DFT results

At the PET-OMAD-S (machine-learned potential) level, a neutral S vacancy (site 2 of 7) in W2Mo2S7Te (space group Cm) (24-atom cell, from the pure elements) (remark: doubtful: it includes the strain energy of another functional's geometry) shows a defect formation energy of 3.37 eV.
At the PET-OMAD-S (machine-learned potential) level, Zr₂HfN₃ (space group Immm) shows a transverse speed of sound in a polycrystal of 3.824 km/s and an elastic Debye temperature of 558.6 K.